DFT results

formula, symmetry, method, density of states within about 0.4 eV of the Fermi level [states/eV per atom]
Al10CuPtW4, Fmmm, DFT-r2SCAN, 0.295